Relaxed structures from a DFT study of these cases:
- a Si dangling bond (backed by two O and one Si) with added CH3 near the interface of SiO2 on Si(001) (model 2)
- a Si dangling bond (backed by two O and one Si) near the interface of SiO2 on Si(001) (model 2)

They can include metastable forms and reference structures, such as a clean host or a free molecule. Learned potentials proposed many of the starting structures, and made any amorphous part.

A periodic cell (CH8O84Si167), relaxed in r2SCAN:
260
Lattice="12.1738 0 0 0 12.1738 0 0.0833 -0.0539 29.9199" pbc="T T T"
H 12.123 8.18 0.054
Si 9.068 6.949 0.206
Si 7.025 10.746 0.536
Si 4.106 5.248 0.665
O 7.851 7.933 0.66
Si 0.933 0.407 0.814
O 8.604 5.574 0.925
H 3.526 1.231 1.115
Si 10.06 3.008 1.092
O 3.861 6.799 1.055
Si 11.164 7.755 1.09
O 2.043 11.421 1.14
Si 4.911 1.76 1.218
Si 0.023 4.097 1.218
Si 10.908 11.642 1.257
Si 7.315 8.841 1.937
O 2.985 9.099 1.883
Si 6.146 0.052 2.21
Si 8.733 4.591 2.231
Si 1.133 2.333 2.295
Si 4.736 3.759 2.368
Si 3.539 7.649 2.413
Si 9.92 1.149 2.481
Si 12.054 6.068 2.462
Si 10.993 9.654 2.464
Si 2.512 10.563 2.453
Si 6.738 4.272 3.533
Si 5.586 7.999 3.504
Si 7.928 0.66 3.634
Si 9.03 9.187 3.618
Si 4.352 11.496 3.613
Si 2.956 3.004 3.678
Si 1.795 6.675 3.703
Si 10.273 5.458 3.82
Si 0.635 10.222 3.827
Si 11.647 1.811 3.874
Si 6.128 6.125 4.895
Si 3.677 1.163 4.975
Si 7.308 2.477 4.989
Si 9.637 7.349 5.044
Si 4.938 9.713 5.015
Si 8.491 10.992 5.016
Si 2.391 4.837 5.051
Si 0.049 12.105 5.129
Si 10.972 3.654 5.157
Si 1.221 8.429 5.168
Si 4.29 5.478 6.309
Si 1.895 0.562 6.418
Si 5.487 1.829 6.35
Si 9.112 3.032 6.425
Si 7.855 6.702 6.404
Si 11.5 7.886 6.433
Si 3.102 9.093 6.403
Si 6.704 10.358 6.404
Si 10.335 11.538 6.402
Si 0.617 4.269 6.486
Si 6.096 0.01 7.739
Si 4.882 3.658 7.717
Si 3.679 7.271 7.746
Si 9.739 1.191 7.762
Si 1.251 2.397 7.772
Si 8.5 4.871 7.763
Si 12.141 6.087 7.818
Si 7.279 8.53 7.768
Si 10.937 9.727 7.781
Si 2.484 10.919 7.775
Si 7.921 0.582 9.113
Si 11.585 1.775 9.119
Si 3.069 3.037 9.117
Si 6.689 4.247 9.126
Si 1.832 6.714 9.122
Si 5.465 7.917 9.133
Si 9.108 9.119 9.125
Si 0.621 10.331 9.115
Si 4.293 11.57 9.122
Si 10.317 5.459 9.155
Si 3.67 1.202 10.494
Si 7.289 2.387 10.469
Si 10.941 3.595 10.463
Si 2.443 4.874 10.458
Si 6.102 6.099 10.475
Si 9.726 7.316 10.491
Si 1.225 8.535 10.509
Si 4.872 9.756 10.494
Si 8.526 10.944 10.493
Si 12.197 12.13 10.514
Si 9.117 2.956 11.818
Si 0.598 4.248 11.784
Si 4.277 5.483 11.816
Si 6.697 10.367 11.848
Si 1.863 0.561 11.877
Si 5.485 1.789 11.871
Si 7.911 6.732 11.854
Si 11.543 7.939 11.855
Si 3.045 9.184 11.869
Si 10.363 11.501 11.874
Si 1.244 2.439 13.134
Si 8.502 4.825 13.09
Si 12.124 6.068 13.126
Si 3.696 7.336 13.143
Si 9.708 1.129 13.219
Si 4.902 3.658 13.175
Si 7.353 8.6 13.227
Si 10.976 9.72 13.329
Si 6.035 12.124 13.272
Si 2.437 10.941 13.356
Si 1.807 6.732 14.369
Si 11.599 1.791 14.451
Si 3.074 3.04 14.491
Si 6.742 4.268 14.524
Si 10.272 5.429 14.463
Si 5.522 7.962 14.523
Si 7.869 0.509 14.614
Si 9.134 9.167 14.719
Si 0.599 10.346 14.765
Si 4.275 11.492 14.764
Si 2.537 4.979 15.692
Si 7.4 2.448 15.849
Si 10.973 3.602 15.771
Si 6.356 6.198 15.818
Si 3.654 1.286 15.947
Si 9.406 7.11 15.877
Si 12.143 0.14 16.021
Si 1.17 8.344 15.956
Si 4.881 9.563 16.148
Si 8.476 10.975 16.189
O 7.872 6.645 16.435
Si 0.603 4.486 16.956
Si 4.221 6.028 17.027
Si 11.503 7.295 17.115
Si 5.55 1.997 17.171
Si 9.353 2.617 17.183
Si 10.094 0.278 17.256
Si 1.789 0.907 17.339
Si 3.212 8.218 17.287
O 12.123 5.859 17.61
Si 6.759 9.93 17.622
O 5.306 3.331 18.073
O 5.992 0.837 18.206
H 2.159 11.953 18.231
Si 1.448 2.989 18.507
O 11.386 8.145 18.49
O 9.16 3.422 18.629
Si 4.254 4.394 18.692
O 2.988 8.519 18.893
O 2.879 3.594 19.03
Si 5.99 11.622 19.012
O 9.87 10.157 19.204
O 8.889 7.788 19.337
Si 10.457 11.652 19.414
O 6.275 7.088 19.508
Si 7.334 8.35 19.459
Si 10.263 8.633 19.521
O 4.495 11.386 19.608
O 0.472 2.896 19.8
O 12.026 11.666 19.874
O 4.856 4.919 20.098
Si 8.91 3.252 20.225
O 7.005 11.778 20.267
O 7.882 2.032 20.448
Si 2.937 8.322 20.5
O 9.604 0.084 20.658
Si 5.374 6.342 20.651
O 2.298 0.029 20.801
Si 8.084 0.534 21.012
O 10.305 2.902 20.959
O 8.25 4.533 20.974
O 4.077 7.266 20.99
O 1.445 7.894 20.952
O 10.975 8.634 20.963
Si 3.627 11.278 20.963
Si 11.886 2.737 21.207
C 7.251 9.072 21.177
O 3.236 9.736 21.209
Si 0.725 12.089 21.184
H 6.3 9.534 21.44
H 8.042 9.792 21.37
Si 12.193 7.885 21.72
O 0.13 1.288 21.789
O 11.715 6.346 21.796
H 7.407 8.221 21.846
O 6.279 5.962 21.952
O 4.535 11.728 22.215
O 0.136 3.829 22.303
Si 7.34 4.778 22.309
O 0.651 10.95 22.302
H 7.902 0.444 22.463
O 6.62 3.386 22.749
Si 12.014 5.268 22.949
O 0.1 8.603 23.182
O 8.244 5.231 23.583
Si 12.216 10.18 23.566
O 1.153 5.782 23.716
Si 4.585 0.008 23.76
O 4.961 1.572 23.752
O 10.706 10.73 23.788
O 10.815 5.284 24.015
Si 6.119 2.628 24.095
O 3.13 11.91 24.416
Si 9.421 4.782 24.611
O 5.7 11.386 24.602
O 9.532 3.167 24.715
O 7.322 1.829 24.846
O 8.199 10.642 24.756
O 6.323 8.874 24.946
O 0.96 10.467 24.876
O 3.241 5.211 25.008
O 5.612 6.352 24.955
Si 9.721 11.088 25.022
O 5.499 3.744 25.074
O 9.668 0.53 25.229
Si 1.657 5.398 25.187
Si 6.721 10.39 25.336
Si 8.833 1.905 25.441
Si 4.748 5.094 25.494
Si 2.382 10.966 25.488
O 0.979 3.973 25.605
Si 6.05 7.599 25.883
O 3.317 9.703 25.874
O 9.204 5.451 26.073
O 1.287 6.617 26.194
O 10.293 10.169 26.222
O 2.918 2.45 26.557
O 7.384 7.245 26.723
O 0.454 1.552 26.812
Si 1.382 2.905 26.765
O 4.859 7.907 26.932
O 2.145 11.743 26.882
O 8.781 2.231 27.021
O 6.665 10.543 26.967
O 4.732 5.156 27.111
H 3.628 2.647 27.178
Si 8.281 6.021 27.274
Si 3.731 8.996 27.282
O 12.016 8.499 27.489
Si 1.092 7.429 27.584
Si 11.122 9.868 27.566
Si 0.898 0.225 27.667
O 7.307 4.811 27.76
O 11.996 11.208 27.842
O 2.424 8.298 27.926
O 5.432 2.916 28.077
O 1.143 3.689 28.143
Si 5.772 4.508 28.151
O 5.504 0.295 28.261
O 4.415 10.057 28.312
Si 5.832 10.868 28.35
O 9.281 0.148 28.493
Si 8.879 1.718 28.534
O 9.157 6.588 28.519
O 0.919 6.277 28.728
O 10.001 9.781 28.76
Si 5.864 1.674 29.04
O 1.269 0.737 29.162
O 7.458 1.821 29.293
Si 1.31 4.785 29.296
O 9.88 2.643 29.401
O 5.491 5.127 29.608
Si 9.39 11.089 29.582
O 2.882 4.719 29.747

A periodic cell (CH8O84Si167), relaxed in r2SCAN:
260
Lattice="12.1738 0 0 0 12.1738 0 0.0833 -0.0539 29.9199" pbc="T T T"
H 12.121 8.171 0.055
Si 9.067 6.94 0.207
Si 7.024 10.737 0.536
Si 4.105 5.239 0.665
O 7.85 7.924 0.66
Si 0.932 0.398 0.814
O 8.603 5.565 0.926
H 3.525 1.222 1.115
Si 10.059 2.999 1.092
O 3.86 6.79 1.055
Si 11.163 7.746 1.09
O 2.042 11.412 1.14
Si 4.91 1.75 1.218
Si 0.022 4.088 1.218
Si 10.906 11.633 1.257
Si 7.313 8.832 1.937
O 2.983 9.09 1.883
Si 6.144 0.043 2.21
Si 8.732 4.582 2.231
Si 1.132 2.325 2.295
Si 4.735 3.749 2.368
Si 3.538 7.64 2.413
Si 9.919 1.14 2.481
Si 12.053 6.059 2.462
Si 10.991 9.645 2.464
Si 2.51 10.554 2.453
Si 6.736 4.263 3.533
Si 5.585 7.99 3.504
Si 7.927 0.651 3.634
Si 9.029 9.178 3.618
Si 4.35 11.487 3.614
Si 2.955 2.995 3.679
Si 1.794 6.666 3.703
Si 10.272 5.449 3.82
Si 0.634 10.213 3.827
Si 11.646 1.802 3.874
Si 6.127 6.116 4.896
Si 3.676 1.154 4.975
Si 7.306 2.467 4.989
Si 9.636 7.34 5.044
Si 4.936 9.704 5.015
Si 8.489 10.983 5.016
Si 2.389 4.828 5.051
Si 0.047 12.096 5.129
Si 10.97 3.645 5.157
Si 1.22 8.42 5.168
Si 4.289 5.469 6.309
Si 1.893 0.553 6.418
Si 5.486 1.82 6.35
Si 9.111 3.023 6.425
Si 7.854 6.693 6.404
Si 11.498 7.877 6.433
Si 3.101 9.084 6.403
Si 6.702 10.349 6.404
Si 10.333 11.529 6.402
Si 0.615 4.26 6.486
Si 6.095 0.001 7.739
Si 4.881 3.649 7.717
Si 3.678 7.262 7.746
Si 9.737 1.182 7.763
Si 1.25 2.388 7.773
Si 8.498 4.862 7.764
Si 12.14 6.078 7.818
Si 7.277 8.521 7.768
Si 10.936 9.718 7.781
Si 2.482 10.91 7.775
Si 7.92 0.573 9.113
Si 11.584 1.766 9.12
Si 3.067 3.028 9.117
Si 6.688 4.238 9.126
Si 1.831 6.705 9.123
Si 5.463 7.908 9.133
Si 9.107 9.11 9.125
Si 0.62 10.322 9.115
Si 4.292 11.561 9.122
Si 10.315 5.45 9.155
Si 3.668 1.193 10.494
Si 7.288 2.378 10.469
Si 10.94 3.586 10.463
Si 2.442 4.865 10.458
Si 6.101 6.09 10.476
Si 9.725 7.308 10.491
Si 1.224 8.526 10.509
Si 4.871 9.747 10.494
Si 8.525 10.935 10.493
Si 12.195 12.121 10.514
Si 9.115 2.947 11.819
Si 0.597 4.239 11.784
Si 4.276 5.474 11.816
Si 6.696 10.358 11.848
Si 1.862 0.552 11.877
Si 5.484 1.78 11.871
Si 7.91 6.723 11.854
Si 11.542 7.93 11.855
Si 3.044 9.176 11.869
Si 10.362 11.492 11.874
Si 1.243 2.43 13.133
Si 8.501 4.816 13.091
Si 12.123 6.06 13.126
Si 3.695 7.327 13.143
Si 9.707 1.12 13.218
Si 4.901 3.649 13.175
Si 7.352 8.591 13.228
Si 10.975 9.711 13.329
Si 6.034 12.116 13.272
Si 2.436 10.932 13.356
Si 1.806 6.723 14.37
Si 11.598 1.782 14.451
Si 3.072 3.032 14.491
Si 6.741 4.259 14.524
Si 10.271 5.421 14.463
Si 5.521 7.953 14.523
Si 7.868 0.5 14.614
Si 9.133 9.158 14.719
Si 0.598 10.337 14.765
Si 4.274 11.484 14.764
Si 2.536 4.97 15.692
Si 7.399 2.439 15.849
Si 10.972 3.593 15.771
Si 6.355 6.19 15.818
Si 3.653 1.277 15.947
Si 9.405 7.102 15.877
Si 12.142 0.131 16.021
Si 1.169 8.335 15.956
Si 4.88 9.554 16.148
Si 8.475 10.966 16.189
O 7.871 6.636 16.435
Si 0.603 4.477 16.955
Si 4.22 6.019 17.027
Si 11.502 7.285 17.115
Si 5.548 1.989 17.171
Si 9.352 2.609 17.182
Si 10.093 0.27 17.256
Si 1.788 0.898 17.339
Si 3.211 8.209 17.287
O 12.122 5.849 17.61
Si 6.758 9.921 17.622
O 5.306 3.323 18.072
O 5.989 0.829 18.207
H 2.159 11.943 18.23
Si 1.447 2.98 18.507
O 11.385 8.133 18.492
O 9.159 3.414 18.629
Si 4.253 4.385 18.692
O 2.987 8.51 18.893
O 2.879 3.585 19.029
Si 5.989 11.613 19.012
O 9.871 10.148 19.202
O 8.887 7.78 19.34
Si 10.456 11.643 19.414
O 6.274 7.079 19.508
Si 7.332 8.341 19.46
Si 10.262 8.624 19.522
O 4.494 11.376 19.608
O 0.471 2.888 19.8
O 12.025 11.658 19.875
O 4.855 4.909 20.098
Si 8.91 3.243 20.224
O 7.004 11.769 20.266
O 7.882 2.022 20.448
Si 2.936 8.312 20.5
O 9.603 0.073 20.658
Si 5.373 6.333 20.652
O 2.298 0.02 20.801
Si 8.083 0.524 21.011
O 10.305 2.892 20.958
O 8.249 4.523 20.975
O 4.075 7.255 20.99
O 1.444 7.885 20.953
O 10.974 8.627 20.964
Si 3.627 11.268 20.963
Si 11.886 2.728 21.207
C 7.247 9.065 21.177
O 3.236 9.726 21.209
Si 0.725 12.08 21.184
H 6.297 9.527 21.44
H 8.04 9.784 21.371
Si 12.192 7.877 21.721
O 0.13 1.28 21.789
O 11.713 6.338 21.797
H 7.402 8.214 21.847
O 6.279 5.953 21.952
O 4.534 11.719 22.215
O 0.134 3.821 22.303
Si 7.34 4.769 22.309
O 0.651 10.942 22.303
H 7.9 0.434 22.462
O 6.619 3.377 22.749
Si 12.012 5.259 22.949
O 0.1 8.595 23.183
O 8.243 5.222 23.583
Si 12.215 10.171 23.566
O 1.152 5.773 23.715
Si 4.584 -0.001 23.76
O 4.96 1.563 23.752
O 10.705 10.722 23.788
O 10.815 5.275 24.016
Si 6.118 2.619 24.095
O 3.129 11.901 24.416
Si 9.421 4.774 24.611
O 5.699 11.376 24.602
O 9.531 3.158 24.715
O 7.321 1.82 24.846
O 8.198 10.633 24.757
O 6.323 8.864 24.947
O 0.959 10.459 24.877
O 3.24 5.203 25.008
O 5.611 6.343 24.955
Si 9.72 11.079 25.022
O 5.498 3.734 25.074
O 9.667 0.521 25.229
Si 1.656 5.39 25.186
Si 6.72 10.381 25.336
Si 8.832 1.896 25.441
Si 4.747 5.085 25.494
Si 2.381 10.958 25.488
O 0.978 3.964 25.605
Si 6.049 7.59 25.883
O 3.317 9.694 25.874
O 9.202 5.442 26.073
O 1.286 6.608 26.193
O 10.292 10.16 26.222
O 2.918 2.443 26.555
O 7.383 7.236 26.724
O 0.453 1.543 26.812
Si 1.381 2.897 26.765
O 4.858 7.897 26.932
O 2.144 11.735 26.883
O 8.779 2.222 27.021
O 6.664 10.534 26.967
O 4.731 5.146 27.112
H 3.627 2.636 27.178
Si 8.28 6.012 27.274
Si 3.73 8.987 27.282
O 12.015 8.49 27.489
Si 1.091 7.42 27.584
Si 11.121 9.86 27.566
Si 0.897 0.217 27.667
O 7.306 4.801 27.761
O 11.995 11.199 27.842
O 2.423 8.289 27.926
O 5.431 2.906 28.078
O 1.143 3.679 28.143
Si 5.77 4.499 28.151
O 5.503 0.286 28.261
O 4.414 10.047 28.313
Si 5.831 10.859 28.35
O 9.28 0.139 28.492
Si 8.877 1.709 28.535
O 9.155 6.579 28.519
O 0.918 6.268 28.728
O 10.001 9.772 28.76
Si 5.863 1.665 29.041
O 1.268 0.728 29.162
O 7.457 1.811 29.294
Si 1.309 4.776 29.296
O 9.879 2.634 29.401
O 5.489 5.117 29.608
Si 9.389 11.081 29.582
O 2.881 4.71 29.748

A periodic cell (CH8O84Si167), relaxed in HSE06:
260
Lattice="12.1738 0 0 0 12.1738 0 0.0833 -0.0539 29.9199" pbc="T T T"
H 12.097 8.159 0.071
Si 9.046 6.939 0.232
Si 7.027 10.741 0.554
Si 4.106 5.252 0.685
O 7.833 7.919 0.694
Si 0.931 0.402 0.837
O 8.597 5.565 0.954
Si 10.052 3.005 1.114
O 3.893 6.801 1.089
Si 11.143 7.745 1.113
H 3.525 1.225 1.171
Si 4.913 1.752 1.247
Si 0.01 4.095 1.239
O 2.044 11.426 1.171
Si 10.911 11.636 1.286
O 2.987 9.098 1.907
Si 7.31 8.841 1.962
Si 6.153 0.046 2.229
Si 1.129 2.335 2.307
Si 8.734 4.587 2.259
Si 4.742 3.757 2.382
Si 3.544 7.653 2.435
Si 9.923 1.145 2.502
Si 12.045 6.065 2.483
Si 10.992 9.646 2.486
Si 2.514 10.561 2.474
Si 5.587 8.006 3.528
Si 6.737 4.27 3.553
Si 9.029 9.187 3.636
Si 4.357 11.494 3.627
Si 7.931 0.658 3.651
Si 2.957 3.003 3.685
Si 1.793 6.675 3.714
Si 10.271 5.457 3.841
Si 0.636 10.217 3.842
Si 11.649 1.812 3.886
Si 6.13 6.126 4.907
Si 3.68 1.163 4.98
Si 7.309 2.475 5.002
Si 4.94 9.717 5.033
Si 8.493 10.992 5.03
Si 2.391 4.836 5.056
Si 9.636 7.35 5.057
Si 0.049 12.104 5.136
Si 10.974 3.653 5.17
Si 1.222 8.425 5.18
Si 4.29 5.478 6.312
Si 1.897 0.562 6.42
Si 5.487 1.828 6.356
Si 9.114 3.03 6.433
Si 7.855 6.702 6.413
Si 11.5 7.885 6.44
Si 3.103 9.093 6.411
Si 6.707 10.36 6.415
Si 10.337 11.537 6.409
Si 0.62 4.269 6.492
Si 6.097 0.012 7.743
Si 4.884 3.659 7.718
Si 3.681 7.269 7.748
Si 9.742 1.19 7.765
Si 1.254 2.396 7.772
Si 8.502 4.871 7.767
Si 12.143 6.087 7.822
Si 7.28 8.53 7.773
Si 10.94 9.727 7.784
Si 2.484 10.92 7.776
Si 7.923 0.582 9.111
Si 11.589 1.774 9.116
Si 3.071 3.037 9.115
Si 6.69 4.247 9.124
Si 1.834 6.715 9.121
Si 5.466 7.917 9.132
Si 9.11 9.119 9.125
Si 0.623 10.331 9.113
Si 4.294 11.571 9.12
Si 10.318 5.459 9.154
Si 3.672 1.203 10.489
Si 7.29 2.386 10.462
Si 10.944 3.594 10.456
Si 2.446 4.875 10.451
Si 6.105 6.099 10.469
Si 9.728 7.317 10.486
Si 1.228 8.536 10.504
Si 4.873 9.757 10.487
Si 8.529 10.945 10.487
Si 12.2 12.131 10.508
Si 9.12 2.953 11.806
Si 0.601 4.249 11.771
Si 4.281 5.484 11.805
Si 7.913 6.732 11.845
Si 11.545 7.941 11.847
Si 6.698 10.37 11.836
Si 1.866 0.562 11.867
Si 5.488 1.788 11.862
Si 3.048 9.187 11.859
Si 10.366 11.501 11.864
Si 1.246 2.44 13.117
Si 8.505 4.821 13.072
Si 12.126 6.068 13.11
Si 3.701 7.338 13.127
Si 9.71 1.128 13.204
Si 4.907 3.658 13.159
Si 7.356 8.605 13.21
Si 10.981 9.723 13.316
Si 2.441 10.942 13.343
Si 6.036 12.124 13.26
Si 1.81 6.735 14.346
Si 11.601 1.791 14.431
Si 10.275 5.423 14.441
Si 3.076 3.042 14.467
Si 6.748 4.263 14.505
Si 5.526 7.967 14.504
Si 7.873 0.505 14.595
Si 9.134 9.171 14.697
Si 0.605 10.349 14.749
Si 4.277 11.492 14.75
Si 2.543 4.983 15.662
Si 7.403 2.44 15.829
Si 10.976 3.598 15.751
Si 6.366 6.201 15.785
Si 9.408 7.111 15.841
Si 3.654 1.291 15.923
Si 1.175 8.343 15.931
Si 12.151 0.146 15.998
Si 4.885 9.563 16.132
Si 8.478 10.975 16.169
O 7.879 6.647 16.399
Si 0.608 4.493 16.924
Si 4.232 6.035 16.985
Si 5.548 2 17.146
Si 11.503 7.295 17.077
Si 10.101 0.277 17.224
Si 9.355 2.611 17.158
Si 1.789 0.929 17.318
Si 3.215 8.212 17.26
O 12.117 5.86 17.566
Si 6.759 9.945 17.607
O 5.317 3.348 18.023
O 5.963 0.846 18.195
H 2.162 11.985 18.219
Si 1.461 3.016 18.484
O 11.383 8.138 18.452
O 9.151 3.407 18.607
Si 4.272 4.409 18.652
O 2.983 8.485 18.868
O 2.899 3.612 18.985
Si 5.987 11.635 19.001
O 9.907 10.16 19.174
O 8.894 7.807 19.314
Si 7.343 8.367 19.444
Si 10.475 11.659 19.384
O 6.284 7.108 19.493
Si 10.277 8.633 19.492
O 4.505 11.386 19.615
O 0.508 2.949 19.792
O 12.039 11.697 19.852
O 4.874 4.931 20.056
Si 8.924 3.251 20.205
O 7.015 11.791 20.241
O 7.902 2.034 20.453
Si 2.939 8.303 20.476
O 9.613 0.083 20.619
Si 5.388 6.346 20.627
O 2.306 0.019 20.797
O 10.331 2.91 20.913
O 1.454 7.872 20.942
O 10.994 8.623 20.929
Si 8.101 0.53 20.991
O 8.269 4.525 20.968
O 4.087 7.259 20.97
Si 3.629 11.263 20.96
Si 11.908 2.767 21.185
C 7.265 9.084 21.161
O 3.229 9.722 21.174
Si 0.731 12.109 21.168
H 6.319 9.554 21.422
H 8.065 9.793 21.357
Si 12.203 7.888 21.708
O 0.159 1.321 21.758
O 11.712 6.359 21.817
H 7.41 8.23 21.829
O 6.295 5.956 21.923
O 4.522 11.689 22.228
O 0.121 3.846 22.303
Si 7.35 4.773 22.294
O 0.62 10.987 22.294
H 7.928 0.419 22.441
O 6.619 3.389 22.735
Si 12.002 5.276 22.964
O 0.109 8.629 23.155
O 8.244 5.218 23.576
Si 12.214 10.198 23.557
O 4.983 1.552 23.724
O 1.137 5.777 23.741
Si 4.596 -0.007 23.762
O 10.704 10.727 23.808
O 10.802 5.287 24.027
Si 6.115 2.631 24.077
O 3.151 11.916 24.441
Si 9.41 4.788 24.623
O 5.713 11.375 24.603
O 7.32 1.857 24.848
O 9.531 3.177 24.751
O 8.202 10.626 24.788
O 0.972 10.481 24.854
O 5.462 3.74 25.038
O 3.222 5.225 25.031
O 5.598 6.349 24.961
O 6.321 8.867 24.972
Si 9.719 11.089 25.038
O 9.65 0.532 25.226
Si 1.64 5.403 25.212
Si 6.719 10.382 25.356
Si 8.825 1.91 25.455
Si 4.734 5.089 25.491
Si 2.378 10.977 25.495
O 0.967 3.981 25.642
Si 6.03 7.59 25.898
O 3.299 9.712 25.901
O 9.176 5.466 26.077
O 1.264 6.622 26.212
O 10.3 10.187 26.243
O 2.9 2.448 26.567
Si 1.373 2.911 26.794
O 7.351 7.232 26.753
O 0.439 1.564 26.855
O 4.83 7.897 26.931
O 2.122 11.757 26.881
O 8.771 2.208 27.038
O 6.649 10.546 26.983
O 4.738 5.133 27.105
H 3.613 2.626 27.185
Si 8.259 6.015 27.293
Si 3.717 8.993 27.297
O 12.008 8.506 27.512
Si 1.078 7.432 27.602
Si 11.118 9.877 27.589
Si 0.89 0.23 27.69
O 7.297 4.795 27.774
O 2.412 8.295 27.94
O 11.995 11.21 27.869
O 5.416 2.901 28.1
O 1.163 3.693 28.174
Si 5.762 4.491 28.158
O 5.48 0.28 28.295
O 4.416 10.034 28.333
Si 5.823 10.858 28.37
O 9.285 0.152 28.533
O 9.127 6.578 28.544
Si 8.866 1.714 28.556
O 0.905 6.28 28.744
O 10 9.788 28.779
Si 5.847 1.66 29.061
O 1.269 0.725 29.186
O 7.44 1.801 29.302
Si 1.299 4.796 29.322
O 9.85 2.65 29.427
O 5.469 5.117 29.607
Si 9.392 11.09 29.61
O 2.858 4.746 29.802
